First-principles data

We ran r²SCAN+U on Rb2CuNiCl6 (space group I4/mmm) and found that its 4p-projected electron count per Rb site in the occupied bands is 6.0, its mean energy of the filled rubidium 4p states measured from the valence band edge is -8.55 eV, its 3d-projected electron count per Cu site in the occupied bands is 9.4, its mean energy of the filled copper 3d states measured from the valence band edge is -3.18 eV, its 3d-projected electron count per Ni site in the occupied bands is 8.3 and its mean energy of the filled nickel 3d states measured from the valence band edge is -3.30 eV. When Sr4Pd2Ga3 (space group C2/m) is calculated with r2SCAN meta-GGA, the stiffness coefficient c46 is -7.9 GPa. We ran r²SCAN+rVV10 on La4GeTeS2 (space group P2/m) and found that its La 5d partial density of states at the Fermi level per eV per La atom is 0.55, its La 4f partial density of states at the Fermi level per eV per La atom is 0.099, its Ge 4s partial density of states at the Fermi level per eV per Ge atom is 0.001, its Ge 4p partial density of states at the Fermi level per eV per Ge atom is 0.17, its Te 5s partial density of states at the Fermi level per eV per Te atom is 0.001 and its Te 5p partial density of states at the Fermi level per eV per Te atom is 0.064. When Ba2HOAt (space group C2/m) is calculated with r²SCAN+SOC, the band gap Eg including spin-orbit coupling (r2SCAN) is 3.11 eV. When Sc3InO (space group Pm-3m) is calculated with r2SCAN meta-GGA, the ħω_p is 3.44 eV, the Fermi velocity vF (rms) is 3.47 ×10⁵ m/s and the ρλ is 14.8 ×10⁻¹⁶ Ω m². We ran r2SCAN meta-GGA on CaAu2Bi (space group Fm-3m) and found that its ε′(633 nm) is -11 and its ε2 at 633 nm is 14. We ran r2SCAN meta-GGA on Nb3NiAl3Ge2 (space group P-62m) and found that its stiffness coefficient c11 is 253 GPa, its stiffness coefficient c12 is 137 GPa, its stiffness coefficient c13 is 120 GPa, its stiffness coefficient c33 is 259 GPa and its stiffness coefficient c44 is 103 GPa. We ran HSE06 hybrid DFT on C7H6O2S5 (space group P2_1) and found that its calculated electronic band gap is 2.84 eV.